- Sc<sub>3</sub>In<sub>2</sub>N<sub>5</sub> in Immm: HSE03 theoretical minimum vertical band gap 1.971 eV
- AgZnGaS<sub>3</sub> in Cm, (001)-plane biaxial strain: +1%: r2SCANh theoretical minimum vertical band gap 1.861 eV
- C<sub>10</sub>H<sub>18</sub>Br<sub>2</sub>N<sub>4</sub>S<sub>2</sub>Sn in P-1, pressure: 1 GPa: r2SCAN+D3(BJ) theoretical minimum vertical band gap 3.825 eV
- 2H-copper aluminum dioxide in P6<sub>3</sub>/mmc, (10-10)-plane biaxial strain: +1.5%: HSE theoretical minimum vertical band gap 3.970 eV, E<sub>strained</sub> − E<sub>unstrained</sub> 6.313 meV per atom, mean in-plane normal stress in the tension-positive convention 6.856 GPa
- LiYBr<sub>4</sub> in P2/m, uniaxially strained by -1% along [010]: DFT-LDA theoretical minimum vertical band gap 2.917 eV
- AlBNP in C2/m: revM06 theoretical minimum vertical band gap 3.809 eV
- Ba<sub>2</sub>TlPCl<sub>2</sub> in P-6m2, (0001)-plane biaxial strain: +3%: DFT-LDA theoretical minimum vertical band gap 0.365 eV
- RbLiWO<sub>4</sub> in P31c: vdW-DF-cx theoretical minimum vertical band gap 4.710 eV